Simulation summary

formula & functional & a-axis length [angstrom] & experiment \\
\hline
cubic Laves phase Cu2Mg & PBEsol & 6.947 & a = 7.01 Å (Cu2Mg type (C15)) \\